HSE06 on r2SCAN geometries run on boron nitride (BN), B PKA, hexagonal BN structure, bonded to 3 N, 192-atom cell at 0 K, at r2SCAN+rVV10's lattice, kicked along [1 -0.49 -0.51 -0.02], 31° from pointing at a bonded neighbour, on a line that passes 0.1 Å from the B atom 2.5 Å ahead, one trajectory after a recoil of 67.5 eV (remark: not checked against measurements) finished: trajectory maximum of E_pot − E_pot(perfect crystal) = 50.28 eV
optB88-vdW//rev-vdW-DF2 run on Al(CH3)2ClI* → Al(CH3)2I* + Cl* step on the (101) face of Al/Cu-terminated θ-CuAl2 (remark: the same calculation in rev-vdW-DF2 missed its lab check) finished: activation barrier relative to the adsorbed reactant = 0.29 eV